Simulation summary

When SiH2N(CH3)2* dissociation to SiHN(CH3)2* + H* at the (110) surface of tungsten is calculated with rev-vdW-DF2 (remark: this method missed its lab check), the forward activation barrier from the adsorbed reactant is 0.14 eV.

When the reaction CH3C(C)CH2* → CH2C(C)CH2* + H* on Al-terminated Al3Ta(110) is calculated with RPBE//rev-vdW-DF2, the forward activation barrier from the adsorbed reactant is 1.34 eV.

We ran RPBE//rev-vdW-DF2 on the bond-breaking step that turns adsorbed CH3CH2CH3 into adsorbed CH3CHCH3 plus hydrogen adatom on Ni/Si-terminated NiSi(111) (remark: the reactant is unbound in this method, so this means little) and found that its forward activation barrier from the adsorbed reactant is 1.36 eV.

When the decomposition of adsorbed Ta(NH3)F3 to adsorbed Ta(NH3)F2 and adsorbed F on the nitrogen-terminated (10-11) face of ε-TaN is calculated with rev-vdW-DF2 (remark: this method missed its lab check; the barrier may be too low, as DFT didn't follow the whole path), the forward activation barrier from the adsorbed reactant is 0.25 eV.

We ran RPBE//rev-vdW-DF2 on the reaction Ru(cymene)(chd)* → Ru(cyclo[C(CH(CH3)2)CHCHC(CH2)CHCH])(chd)* + H* on Ru(0001) precovered with 10.1 H per nm² (1.59 nm² cell, chd: 1,3-cyclohexadiene, cymene: p-cymene) (remark: the search may have missed a lower arrangement of the layer; the reactant is unbound in this method, so this means little) and found that its forward activation barrier from the adsorbed reactant is 0.34 eV.

We ran RPBE//rev-vdW-DF2 on *SiF2 → *SiF + *F on C54-TiSi2(111) (Si-terminated) (remark: the surface itself rearranges) and found that its forward activation barrier from the adsorbed reactant is 1.09 eV and its apparent activation energy relative to the gas-phase reactant is -0.13 eV.

We ran RPBE//rev-vdW-DF2 on the reaction CCCHCHCCHO* → CCCHCHCCO* + H* on Mo(111) and found that its forward activation barrier from the adsorbed reactant is 0.41 eV.

We ran r2SCAN+rVV10//rev-vdW-DF2 on the bond-breaking step that turns adsorbed CH3CH(CH3)OH into adsorbed CH3CH(CH3)O plus hydrogen adatom on N/Ti-terminated TiN(100) (remark: the same calculation in rev-vdW-DF2 missed its lab check) and found that its forward activation barrier from the adsorbed reactant is 0.35 eV and its apparent activation energy relative to the gas-phase reactant is -0.59 eV.

We ran rev-vdW-DF2 on the reaction SiHCH2CHCH2* → CH2CHCH2* + SiH* on Co/Si-terminated CoSi(100) (remark: this method missed its lab check) and found that its forward activation barrier from the adsorbed reactant is 1.02 eV.

When the reaction Mo(NH3)Cl2* → Mo(NH3)Cl* + Cl* on Mo/N-terminated β-Mo2N(001) is calculated with r2SCAN+rVV10//rev-vdW-DF2 (remark: the same calculation in rev-vdW-DF2 missed its lab check; the top lies below the separated reactants or products), the forward activation barrier from the adsorbed reactant is 0.41 eV.

When the reaction Zn(C2H5)(hfac)* → Zn(C2H5)* + hfac* on Cu(111) (hfac: hexafluoroacetylacetonate) is calculated with optB88-vdW//rev-vdW-DF2 (remark: the same calculation in rev-vdW-DF2 missed its lab check; the top lies below the separated reactants or products), the forward activation barrier from the adsorbed reactant is 0.24 eV and the apparent activation energy relative to the gas-phase reactant is -1.14 eV.

We ran RPBE//rev-vdW-DF2 on the reaction HfHNCl* → HfNCl* + H* on Hf/N-terminated HfN(100) (remark: the program warned about an electronic state) and found that its forward activation barrier from the adsorbed reactant is 1.12 eV.

We ran r2SCAN+rVV10//rev-vdW-DF2 on the CH2CH* fragmentation step giving CH2* + CH* on an Co(0001) slab (remark: the same calculation in rev-vdW-DF2 missed its lab check) and found that its forward activation barrier from the adsorbed reactant is 0.89 eV.

When the bond-breaking step that turns adsorbed CH3CH(CH3)NC(CH3)N into adsorbed CH3C(CH3)NC(CH3)N plus hydrogen adatom on Al/Ni-terminated NiAl(110) is calculated with r2SCAN+rVV10//rev-vdW-DF2 (remark: the same calculation in rev-vdW-DF2 missed its lab check), the forward activation barrier from the adsorbed reactant is 0.98 eV.

When the reaction SiH2OC(CH3)(CHC(CH3)(O))* → SiHOC(CH3)(CHC(CH3)(O))* + H* on Sc/Si-terminated ScSi(010) (axes c < a < b) is calculated with optB88-vdW//rev-vdW-DF2 (remark: the same calculation in rev-vdW-DF2 missed its lab check; the program warned about an electronic state; the barrier may be too low, as DFT didn't follow the whole path), the forward activation barrier from the adsorbed reactant is 0.48 eV.

We ran r2SCAN+rVV10//rev-vdW-DF2 on the decomposition of adsorbed SiHN(C(CH3)(NCH3))(CH3) to adsorbed SiN(C(CH3)(NCH3))(CH3) and an adsorbed hydrogen atom on the silicon-terminated (111) surface of CoSi2 (remark: the same calculation in rev-vdW-DF2 missed its lab check) and found that its forward activation barrier from the adsorbed reactant is 1.18 eV.

When the reaction SiC* → C* + Si* on Si-terminated tetragonal MoSi2(112) is calculated with optB88-vdW//rev-vdW-DF2 (remark: the same calculation in rev-vdW-DF2 missed its lab check; the surface itself rearranges), the forward activation barrier from the adsorbed reactant is 1.14 eV.

We ran r2SCAN+rVV10//rev-vdW-DF2 on dissociation of adsorbed SiBr2Cl into SiBr2* and Cl* on Si-terminated Mo5Si3(110) (remark: the same calculation in rev-vdW-DF2 missed its lab check; further bonds break past the saddle) and found that its forward activation barrier from the adsorbed reactant is 0.41 eV.

When dissociation of adsorbed CH3CH2CH2CH2 into CH3CH2CH2CH* and H* on Al-terminated Al3Ti(110) is calculated with rev-vdW-DF2 (remark: this method missed its lab check), the forward activation barrier from the adsorbed reactant is 1.05 eV.

We ran optB88-vdW//rev-vdW-DF2 on the reaction Ni(CH3C(O)CHC(CH2)O)* → Ni* + CH3C(O)CHC(CH2)O* on Si-terminated NiSi2(111) (remark: the same calculation in rev-vdW-DF2 missed its lab check; the saddle has no imaginary mode on a rigid slab; the surface itself rearranges; the barrier may be too low, as DFT didn't follow the whole path; an earlier saddle may be higher) and found that its forward activation barrier from the adsorbed reactant is 0.90 eV.

We ran RPBE//rev-vdW-DF2 on the reaction Al(CH3)BrCl* → Al(CH3)Br* + Cl* on Al/Sc-terminated Al3Sc(111) and found that its forward activation barrier from the adsorbed reactant is 0.18 eV and its apparent activation energy relative to the gas-phase reactant is -0.73 eV.

When RhH(PF3)2* → RhH(PF3)* + PF3* over the Si-terminated (011) facet of RhSi (MnP-type structure, b < a < c) is calculated with rev-vdW-DF2 (remark: this method missed its lab check), the forward activation barrier from the adsorbed reactant is 1.31 eV.

We ran RPBE//rev-vdW-DF2 on CHC* → C2* + H* on the Al-terminated θ-CuAl2(001) surface (remark: the surface itself rearranges) and found that its forward activation barrier from the adsorbed reactant is 0.94 eV.

We ran optB88-vdW//rev-vdW-DF2 on the COH* → CO* + H* step on the Si-terminated PtSi(011) slab (axes b < a < c) (remark: the same calculation in rev-vdW-DF2 missed its lab check; the surface itself rearranges) and found that its forward activation barrier from the adsorbed reactant is 0.57 eV.

We ran r2SCAN+rVV10//rev-vdW-DF2 on dissociation of adsorbed CH3NH2 into CH3NH* and H* on Si-terminated Mo3Si(110) (remark: the same calculation in rev-vdW-DF2 missed its lab check) and found that its forward activation barrier from the adsorbed reactant is 1.46 eV and its apparent activation energy relative to the gas-phase reactant is 0.09 eV.

When SiH3N(CH3)2_ads → SiH2N(CH3)2_ads + H_ads on silicon-terminated tetragonal WSi2(112) is calculated with optB88-vdW//rev-vdW-DF2 (remark: the same calculation in rev-vdW-DF2 missed its lab check; the saddle has no imaginary mode on a rigid slab), the forward activation barrier from the adsorbed reactant is 0.41 eV and the apparent activation energy relative to the gas-phase reactant is -0.92 eV.

When the bond-breaking step that turns adsorbed AlH(CH3)F into adsorbed AlH(CH3) plus fluorine adatom on Al/Ir-terminated IrAl(110) is calculated with RPBE//rev-vdW-DF2 (remark: a bond is so stretched that an adsorbate may be little more than its pieces; the saddle has no imaginary mode on a rigid slab), the forward activation barrier from the adsorbed reactant is 1.14 eV.

When the reaction cyclo[C(CH3)(NCH3)N(CH3)Si]* → SiC(CH3)(NCH3)2* on Ir(111) is calculated with rev-vdW-DF2 (remark: this method missed its lab check; only an estimate, as no saddle converged; further bonds break past the saddle; the top lies below the separated reactants or products), the forward activation barrier from the adsorbed reactant is 1.26 eV.

We ran optB88-vdW//rev-vdW-DF2 on CH3N(CH)CH2* dissociation to CH3N(CH)CH* + H* at the (111) surface of nickel (remark: the same calculation in rev-vdW-DF2 missed its lab check) and found that its forward activation barrier from the adsorbed reactant is 0.60 eV.

When the CH2OH* → CHOH* + H* step on the Ni-terminated δ-Ni2Si(100) slab (axes b < a < c) is calculated with RPBE//rev-vdW-DF2, the forward activation barrier from the adsorbed reactant is 0.51 eV.

We ran rev-vdW-DF2 on the reaction cyclo[CH(CH2CH3)CH2CH2CH2CH2]* → cyclo[C(CH2CH3)CH2CH2CH2CH2]* + H* on Ru/Si-terminated CsCl-type RuSi(110) (remark: this method missed its lab check) and found that its forward activation barrier from the adsorbed reactant is 1.39 eV and its apparent activation energy relative to the gas-phase reactant is 0.63 eV.